DFT results

r2SCAN gives Co7 W1 [No. 187] a magnetic moment of 1.1 Bohr magnetons per atom. r2SCAN gives Ga3 Li1 Mg3 [No. 63] a magnetic moment of 0.0 Bohr magnetons per atom.